Formula; System; Theory; Remark; Electron affinity E_vac − E_C (bulk E_C, avg. of both faces) [eV]
a free-standing (100) film of 6 cation layers cut from monoclinic (P21/c) HfO2; 2×1 cell, bare; HSE06 on r2SCAN+rVV10 geometries; "not checked against measurements; the k-mesh can miss a band edge"; 3.02